Simulation summary

| Crystal | System | Functional | Remark | Result |
|---|---|---|---|---|
| dried a-SiO2 surface (strained, exposed Si, 1.4 free OH nm⁻²) | band of the rock of CH3 bonded to Si (the highest in wavenumber of 3 such; 3 modes per cell) at the reacting site after the step O-H* + SiMe3(NMe2) → O-SiMe3* + HNMe2, lateral cell size 1.5 nm² | r²SCAN+rVV10 | such values missed their lab check in r2SCAN+rVV10; one small patch, and a learned potential made the glass; the product may have lower forms | harmonic wavenumber of the lowest mode in the band 862 cm⁻¹; harmonic wavenumber of the highest mode in the band 879 cm⁻¹ |
| a-InGaZnO4 at a low density of 5.53 g/cm³ | Zn atom (bonded to 4 O; 3.43 Å from the defect) at interstitial H (charge -1; as a hydroxyl; nearest metals Zn at 2.4 Å, Ga at 2.5 Å, In at 2.5 Å, In at 2.8 Å and Ga at 3.2 Å) | DFT-r2SCAN | not checked against measurements; a learned potential made the glass; metals trap two of the electrons, and in HSE06 such forms are almost never as stable as charge +1; includes a lasting rearrangement of the glass; without the cell's charged background, about 0.2 eV higher per unit of positive charge; with the core hole its sign may differ | initial-state Zn 1s core-level binding energy shift relative to the Zn average in the defect-free film -0.06 eV; Zn 1s binding energy shift in the initial-state approximation, relative to the same atom without the defect -0.24 eV |
| Ru(10-11) with adsorbed CH3C(O)2CHC(C)O | - | rev-vdW-DF2 | - | Bader charge on the adsorbate (net) -2.01 e; ΔΦ_ads at an area of 0.93 nm² per adsorbate -0.48 eV; wavenumber of the stiffest harmonic adsorbate mode 3039 cm⁻¹ |